Calculated properties

Task: estimate the r²SCAN result for a substitutional silicon impurity at the arsenic site (Si_As) (site 1 of 2) in triclinic CaAsSe3 (P1, #1) (on 1 of 6 sublattice sites).
Answer: net spin moment of the cell 0.999 μB and largest spin moment on one atom 0.196 μB

Q: What does GGA-PBEsol give for a substitutional ruthenium impurity at the vanadium site (Ru_V) in zircon-type lutetium vanadate (I4_1/amd, #141) (on 1 of 6 sublattice sites)?
A: The net spin moment of the cell is 1 μB and the largest spin moment on one atom is 0.470 μB.

Q: What does DSH give for a neutral yttrium-site vacancy (V_Y) in cubic cesium lithium yttrium iodide Cs2LiYI6 (Fm-3m, #225) (40 atoms/cell) (remark: doubtful)?
A: The net spin moment of the cell is 3 μB and the largest spin moment on one atom is 0.287 μB.

Task: estimate the GGA-PBEsol result for a substitutional lithium impurity at the silicon site (Li_Si) in tetragonal silicon(IV) oxide (I-42d, #122) (Li doping level: 25%).
Answer: net spin moment of the cell 3 μB and largest spin moment on one atom 0.581 μB

Task: estimate the BEEF-vdW result for a neutral tin-site vacancy (V_Sn) (site 2 of 2) in monoclinic lithium tin sulfide Li2SnS3 (C2/c, #15) (24 atoms/cell) (remark: doubtful: the moment doesn't fit the electron count, so bands are partly filled on this k-mesh).
Answer: net spin moment of the cell 2.375 μB and largest spin moment on one atom 0.346 μB

Q: What does DFT-LDA give for a neutral K interstitial in KNaTeBr6 (P312) (27-atom cell) (remark: doubtful)?
A: The net spin moment of the cell is 0.266 μB and the largest spin moment on one atom is 0.041 μB.

Q: What does r²SCAN give for triclinic LuGaB2O5N (P1, #1) (pair in the close arrangement)?
A: The net spin moment of the cell is 2 μB, the largest spin moment on one atom is 0.570 μB and the interaction energy of the pair (negative for attraction) is -0.194 eV.

Task: estimate the AM05 result for a neutral bismuth antisite on the chromium site (Bi_Cr) in rhombohedral bismuth chromium fluoride BiCrF6 (R-3, #148) (32 atoms/cell).
Answer: net spin moment of the cell 9 μB and largest spin moment on one atom 2.741 μB

Task: estimate the N12 result for a neutral P vacancy (site 2 of 2) in MgP2 (Pna21) (48-atom cell).
Answer: net spin moment of the cell 1 μB and largest spin moment on one atom 0.176 μB

Q: What does GGA-PBEsol give for a substitutional phosphorus impurity at the nickel site (P_Ni) in trirutile nickel tantalate (on 1 of 4 sublattice sites)?
A: The net spin moment of the cell is 5 μB and the largest spin moment on one atom is 1.403 μB.

Q: What does GGA-PBEsol give for a substitutional phosphorus impurity at the magnesium site (P_Mg) in cubic magnesium dioxide (on 1 of 8 sublattice sites)?
A: The net spin moment of the cell is 2.999 μB and the largest spin moment on one atom is 0.264 μB.

Q: What does GGA-PBEsol give for a substitutional carbon impurity at the oxygen site (C_O) (site 2 of 3) in thortveitite-type indium digermanate (C doping level: 7.14%)?
A: The net spin moment of the cell is 2 μB and the largest spin moment on one atom is 0.954 μB.

Q: What does GGA-PBEsol give for a neutral Sb interstitial in Al6As5Sb (R3) (48-atom cell) (remark: doubtful: the moment doesn't fit the electron count, so bands are partly filled on this k-mesh)?
A: The net spin moment of the cell is 0.746 μB and the largest spin moment on one atom is 0.118 μB.

Q: What does optB88-vdW give for Ti substituting for Mg (site 2 of 2) in β-MgMoO4 (C2/m) (1 in 4)?
A: The net spin moment of the cell is 2 μB and the largest spin moment on one atom is 0.758 μB.

Q: What does GGA-PBEsol give for a substitutional selenium impurity at the nitrogen site (Se_N) (4-fold site) in orthorhombic K2BC3N3 (Fdd2, #43) (on 1 of 12 sublattice sites)?
A: The net spin moment of the cell is 1 μB and the largest spin moment on one atom is 0.287 μB.

Q: What does GGA-PBEsol give for a neutral H vacancy in Cs2NaMnH6 (P-3m1) (30-atom cell)?
A: The net spin moment of the cell is 7 μB and the largest spin moment on one atom is 2.267 μB.

Task: estimate the BEEF-vdW result for Ag substituting for Al in delafossite CuAlO2 (R-3m) (1 in 16).
Answer: net spin moment of the cell 1.998 μB and largest spin moment on one atom 0.602 μB

Q: What does r2SCAN+D3(BJ) give for a neutral gallium-site vacancy (V_Ga) (site 1 of 8) in triclinic ordered GaSe0.375S0.625 (P1, #1) (32 atoms/cell) (remark: doubtful)?
A: The net spin moment of the cell is 1 μB.

Q: What does r²SCAN give for a neutral indium antisite on the tin site (In_Sn) in rhombohedral strontium indium tin oxide SrIn2SnO6 (R3, #146) (40 atoms/cell)?
A: The net spin moment of the cell is 1 μB and the largest spin moment on one atom is 0.192 μB.

Task: estimate the r2SCAN+D3(BJ) result for a substitutional phosphorus impurity at the carbon site (P_C) in orthorhombic NaCN4H3O (Pmma, #51) (on 1 of 4 sublattice sites).
Answer: net spin moment of the cell 1 μB and largest spin moment on one atom 0.210 μB

Task: estimate the r2SCAN+rVV10 result for Fe substituting for Si in Mg2GeSiN4 (Pmn21) (1 in 4).
Answer: net spin moment of the cell 4 μB and largest spin moment on one atom 3.039 μB

Q: What does r2SCAN+D3(BJ)-ATM give for a neutral mercury-site vacancy (V_Hg) (site 2 of 2) in trigonal Hg2Zn4S5Se (P3m1, #156) (36 atoms/cell) (remark: doubtful: the moment doesn't fit the electron count, so bands are partly filled on this k-mesh)?
A: The net spin moment of the cell is 0.723 μB and the largest spin moment on one atom is 0.113 μB.

Q: What does DSH give for a neutral arsenic-site vacancy (V_As) (site 2 of 3) in trigonal Ga5AlP3As3 (P3m1, #156) (36 atoms/cell) (remark: doubtful)?
A: The net spin moment of the cell is 1 μB and the largest spin moment on one atom is 0.123 μB.

Task: estimate the optPBE-vdW result for a neutral palladium-site vacancy (V_Pd) in hexagonal Co2Pd intermetallic (P-62m, #189) (36 atoms/cell) (remark: doubtful).
Answer: net spin moment of the cell 46.54 μB